Computed values

RhFeBaAs₂ [No. 119], Rh(As)×, pure-element reservoirs, 25-atom supercell; MS-B86bl (remark: doubtful: it includes the strain energy of another functional's geometry); defect formation enthalpy ΔH_f 2.4 eV